Simulation summary

1. amorphous-phase Ru₄₈W₁₂C₄₀, quenched from the melt: GGA-PBEsol (remark: some light atoms bonded to each other; a learned potential made the glass) shortest distance from W to the nearest W 2.73 Å, shortest distance from W to the nearest C 1.96 Å, shortest distance from W to the nearest Ru 2.51 Å, shortest distance from C to the nearest C 1.40 Å, shortest distance from C to the nearest Ru 1.90 Å, shortest distance from Ru to the nearest Ru 2.48 Å